DFT results

Calculations on the (31$\bar{4}$4) twin boundary in A3 Ti with RPBE (remark: not checked against measurements; may depend on the cell's size) yield an interfacial work of separation of 2.98 J m⁻².